Simulation summary

According to r2SCAN, CaMnRhP2 [#119] (-0.5% uniaxial deformation along [100]) has a lowest optical phonon frequency at Γ (imaginary shown as negative) of 172.5 cm-1.
At the GAM level, VRh2Ni [#123] shows a lowest optical phonon frequency at Γ (imaginary shown as negative) of 158.8 cm-1.
At the PBEsol level, SrBeSbH [#156] shows a lowest optical phonon frequency at Γ (imaginary shown as negative) of 125.8 cm-1, an average ε_∞ of 9.896, a long-wavelength index of refraction (isotropic average) of 3.146 and a Δn (n_e − n_o) of -0.317.
According to MACE-MPA-0 (machine-learned potential), Mg2Hg2S3Se [#160] ((11-20) plane strained biaxially by -3%) has a lowest optical phonon frequency at Γ (imaginary shown as negative) of 17.19 cm-1.
According to PET-OMAD-S (machine-learned potential), AuGeAs2 [#12] (at 20 GPa) (remark: doubtful: it relaxed to a cell whose proportions differ from the given one's by over 8%) has a lowest optical phonon frequency at Γ (imaginary shown as negative) of 50.56 cm-1.
At the PBEsol level, Mg5Zn2O7 [#139] (at 5 GPa) shows a lowest optical phonon frequency at Γ (imaginary shown as negative) of 99.14 cm-1, an orientation-averaged phonon thermal conductivity at room temperature of 21.93 W/m·K, a 300 K lattice thermal conductivity (LTC) transverse to the c axis of 24.74 W/m·K and a directionally averaged lattice thermal conductivity at room temperature without isotope scattering of 22.76 W/m·K.
According to HSE06, ScZr2MgN [#123] ((001) plane strained biaxially by +0.8%) has a lowest optical phonon frequency at Γ (imaginary shown as negative) of 187.7 cm-1.
At the MACE-MPA-0 (machine-learned potential) level, Ba2SnSbO6 [#225] shows a lowest optical phonon frequency at Γ (imaginary shown as negative) of -26.79 cm-1.
At the PBEsol level, Ag2CuSbS4 [I-4] shows a lowest optical phonon frequency at Γ (imaginary shown as negative) of 28.18 cm-1, an orientation-averaged phonon thermal conductivity at room temperature of 0.806 W/m·K, a 300 K lattice thermal conductivity (LTC) transverse to the c axis of 0.838 W/m·K, a c-axis lattice thermal conductivity at room temperature of 0.743 W/m·K and a directionally averaged lattice thermal conductivity at room temperature without isotope scattering of 0.807 W/m·K.
At the HSE06 level, KCoO2 [#129] ((001) plane strained biaxially by +1%) (remark: not the ground state) shows a lowest optical phonon frequency at Γ (imaginary shown as negative) of 103.9 cm-1.
At the PET-OMat-S (machine-learned potential) level, ScIrCoIn [#216] shows a lowest optical phonon frequency at Γ (imaginary shown as negative) of 145.3 cm-1.
According to LDA, Hg2SnGeAs4 [I-42m] has a lowest optical phonon frequency at Γ (imaginary shown as negative) of 19.54 cm-1.
According to PET-OMAD-S (machine-learned potential), La2YGe [#123] has a lowest optical phonon frequency at Γ (imaginary shown as negative) of 60.55 cm-1.
According to PBEsol, GeSi10C [#156] ((11-20) plane strained biaxially by -0.75%) has a lowest optical phonon frequency at Γ (imaginary shown as negative) of 63.35 cm-1.
According to r2SCAN, LaRu2SiAs [#107] (at 4 GPa) has a lowest optical phonon frequency at Γ (imaginary shown as negative) of 124.0 cm-1.
According to r2SCAN, HfSn2PtS8 [#12] ((100) plane strained biaxially by +1.5%) has a lowest optical phonon frequency at Γ (imaginary shown as negative) of -27.79 cm-1.
According to PET-MAD-S 1.6 (machine-learned potential), CuO [#131] ((100) plane strained biaxially by +3%) has a lowest optical phonon frequency at Γ (imaginary shown as negative) of 168.2 cm-1.
At the r2SCAN+D3(BJ) level, HfSnS2Te2 [#156] shows a lowest optical phonon frequency at Γ (imaginary shown as negative) of 16.77 cm-1.
According to PBEsol, Zr2Bi [I4/mmm] (on the lattice of Ti2Bi) has a lowest optical phonon frequency at Γ (imaginary shown as negative) of 60.81 cm-1.
According to PBEsol, B2 CoGa [#221] (biaxially strained by +3% in the (111) plane, cell otherwise fixed) has a lowest optical phonon frequency at Γ (imaginary shown as negative) of 199.2 cm-1.
At the EAM (force field) level, AgCuAl6 [#225] shows a lowest optical phonon frequency at Γ (imaginary shown as negative) of 82.69 cm-1.
According to r2SCAN, CaZrIr2 [#123] has a lowest optical phonon frequency at Γ (imaginary shown as negative) of 87.46 cm-1.
At the r2SCAN level, AgLi2PS4 [#121] shows a lowest optical phonon frequency at Γ (imaginary shown as negative) of 52.36 cm-1.
According to LDA, AlNbO4 [#13] has a lowest optical phonon frequency at Γ (imaginary shown as negative) of 152.5 cm-1.